* reaction Rh(CH3CH(CH2)CH3)F3* → Rh(CH3CH(CH2)CH3)F2* + F* on Al/Rh-terminated RhAl(110): r2SCAN+rVV10//rev-vdW-DF2 (remark: this method puts whole depositions too far uphill) reaction energy E_rxn, non-interacting separate adsorbates -0.06 eV
* SiClCH3* → CH3* + SiCl* on Ru(0001): harmonic transition-state theory on optB88-vdW//rev-vdW-DF2 (remark: the same calculation in rev-vdW-DF2 missed its lab check on barriers) 200 °C forward rate constant, log10(k/s⁻¹) 5.0, 300 °C forward rate constant, log10(k/s⁻¹) 6.3, 400 °C forward rate constant, log10(k/s⁻¹) 7.2, log10 k_b (s⁻¹ per site, unit coverages) at 300 °C 6.2
* the aqueous oxidation of the Si-Si bond of SiH-Si at a corner of a ten-atom cage cut from silicon and capped with H, as on a (111) face (a cluster model of silicon) by HO2⁻, 3 further explicit waters, etchant at 1 mol/L, multistep oxidation: B3LYP-D4/C-PCM (remark: this method missed its lab check) free-energy increase ΔG at 25 °C between the two states identified by ωB97M-V as setting the barrier 58.6 kJ/mol
* MoHO2I* + H* → MoO2I* + H2* on Mo(110): rev-vdW-DF2 (remark: this method missed its lab check; only an estimate, as no saddle converged) reaction barrier referenced to the separately adsorbed reactants 1.32 eV
* BeCu [Pm-3m], antiphase boundary on (112), with a shift of 1/2[11-1]: DFT (r2SCAN) (remark: rough) dilatation normal to the fault plane 0.05 Å
* oxygen vacancy in 4:2:3 amorphous In-Ga-Zn oxide (In:Ga:Zn cation ratio), 168-atom sample no. 4: HSE06 + transition-state theory with r2SCAN prefactors (remark: a learned potential made the glass; not checked against measurements) common logarithm of the defect's diffusion coefficient in cm² s⁻¹, charge state +2, 100 °C -18.6, common logarithm of the defect's diffusion coefficient in cm² s⁻¹, charge state +2, 200 °C -15.2, common logarithm of the defect's diffusion coefficient in cm² s⁻¹, charge state +2, 300 °C -12.9, common logarithm of the defect's diffusion coefficient in cm² s⁻¹, charge state +2, 400 °C -11.3
* gaseous SiMe2(nPr), name: dimethyl(propyl)silicon: CCSD(T)//ωB97X-D3(BJ) (remark: not checked against measurements) ionisation energy (vertical) 7.11 eV, adiabatic ionisation energy 6.07 eV, EA_v 0.34 eV, anion vertical detachment energy 1.51 eV
* aqueous species HfF4(OH)2²⁻, octahedral, singlet: B3LYP-D4/C-PCM with no outer waters r(O–H) for the most positive H 0.966 Å, ZPVE 77.2 kJ/mol, coordination number of the Hf center 6